Computed values

Compound	Space group	Case	Method	Remark	Result
a-InGaZnO4 obtained at a quenching rate of 3 K ps⁻¹	-	Ga atom (bonded to 5 O; 3.99 Å from the defect) at an O vacancy with one H 2.3 Å away (charge -1; as H on metal; the missing O was bonded to 2 In and 1 Ga; the metals nearest to the vacant site are Ga at 1.4 Å, In at 1.8 Å, In at 2.2 Å, Ga at 3.3 Å and Zn at 3.5 Å)	DFT-r2SCAN	such values missed their lab check; a learned potential made the glass; metals trap two of the electrons, and in HSE06 such forms are almost never as stable as charge +1	gallium-71 quadrupolar coupling C_Q -10.6 MHz; electric-field-gradient (EFG) asymmetry η 0.32
α-cristobalite SiO2(101) surface with 4.9 NH2 groups per nm²	-	etch step (*O)2SiF2 + HCl(g) → (*O)SiClF2 + *OH (HCl breaking the Si-O back bond; once the site has reacted with 1 HF), in-plane cell area of 1.63 nm²	HSE06-D3(BJ)//r2SCAN+rVV10 with a CCSD(T) cluster correction	not checked against measurements; a proton is already shared or passed in the adsorbed state; the surface is metastable, as it has a lower form	adsorption energy ΔE_ads of the unreacted species (more negative = more strongly bound) -0.51 eV
O diffusion along the Σ3 (112)[1-10] symmetric tilt grain boundary in bcc Ta	-	-	RPBE	the same calculation in r2SCAN missed its lab check	segregation energy from the energetically most favorable site in bulk tantalum (negative if exothermic) -0.31 eV
transfer of MoSF4 from the crystal to the gas phase	-	chain structure, space group Pca21, 24 formula units per primitive cell	PBE0-D4//rev-vdW-DF2	the same calculation in rev-vdW-DF2 missed its lab check on differences between like compounds; the volume may be wrong, to judge by measurements	sublimation energy excluding zero-point and thermal contributions 71.1 kJ mol⁻¹; subl. enthalpy (298 K, ΔE_static − 2RT approximation) 66.1 kJ mol⁻¹; dispersion component (D4) of the static energy of sublimation 50.0 kJ mol⁻¹
glassy ZrF4	-	reaction Zr(CO)* + 4 F* → Zr vacancy + ZrF4(CO)(g) at a top Zr atom (originally bonded to 6 F), cell area 1.39 nm²	RPBE//r2SCAN+rVV10	not checked against measurements; one site of one small amorphous model	energy cost of releasing the etch product from the surface into the gas phase 1.05 eV
reaction Ni(CH3N(CH3)CH2C(CH3)O)(dmap)* → Ni(dmap)* + CH3N(CH3)CH2C(CH3)O* on Al-terminated Ni2Al3(10-11)	-	dmap: 1-dimethylamino-2-propoxide	r2SCAN+rVV10//rev-vdW-DF2	the same calculation in rev-vdW-DF2 missed its lab check; a bond is so stretched that an adsorbate may be little more than its pieces	activation energy from the adsorbed reactant 0.97 eV
hydroxyl-covered m-HfO2(-111) with terminal OH at 2.3/nm², bridging OH at 2.3/nm² and H2O at 2.3/nm²	-	surface Hf atom (bonded to 7 O, and to F of the adsorbate; 2.4 Å below the adsorbate-free surface's top heavy atom) beside intact adsorbed MoF6, surface coverage 0.76 nm⁻²	r2SCAN ΔSCF on r2SCAN+rVV10 geometries	its lab check passed, but had no case like this; a bond of the surface opens; less sure for a transition metal in a compound	Hf 4f7/2 CLS relative to the substrate component 0.52 eV; initial-state component of the Hf 4f7/2 binding energy shift with respect to the substrate line 0.44 eV; final-state contribution to the Hf 4f7/2 core-level shift relative to the substrate peak 0.08 eV
InAl3As4	P-43m	Ge on As's site, an ordered alloy	DFT-HSE06	not checked against measurements	lowest stable charge state q -1 e
hydrogenated amorphous silicon, with 10% H (modelled as H12Si108)	-	reaction Si-Si + CH3OH → Si-OCH3 + H-Si of one molecule with one Si-Si bond, at one 2.43 Å bond picked for a low product, with the attacked Si bonded to 4 Si, and the leaving Si to 4 Si at angles of 62°, 91° and 119° to the bond	r2SCAN on r2SCAN+rVV10 geometries	not checked against measurements; a learned potential made the glass; some cells of the glass have a lower form	ΔE(free molecule + empty glass → pre-reaction complex) 1.91 eV
MoS2	-	recoiling S atom, 2H polytype, bonded to 3 Mo, 150-atom cell at 0 K, at r2SCAN+rVV10's lattice, kicked about 3° off [10-10], 65° from pointing at a bonded neighbour, on a line that passes 1.4 Å from the Mo atom 3.7 Å ahead, one trajectory after a recoil of 15.7 eV	RPBE on r2SCAN geometries	not checked against measurements	maximum potential energy along the trajectory relative to the perfect crystal 12.84 eV
Ti2AlN	#194	magnesium interstitial	optB86b-vdW on r2SCAN geometries	not checked against measurements; it pushes an atom of Al off its site	Mg defect formation energy (reference: elemental bulk Mg) 3.21 eV
α-Al2O3	-	gallium–carbon defect pair (Ga_{Al}–C_{O}), charge -1, spin 1/2, about C1 symmetry, nucleus: C with 1 Ga at 1.86 Å and 3 Al at 1.89 to 1.98 Å, part of the defect and with the most spin	DFT-HSE06	-	isotropic HFCC for ¹³C 38.6 MHz; dipolar ¹³C hyperfine coupling constant T (A∥ = a_iso + 2T) 65.7 MHz; Voronoi spin population of the atom 0.734 electrons; s contribution to the site's PAW-sphere spin magnetisation 0.018 electrons; integrated p spin density inside the atomic PAW sphere 0.367 electrons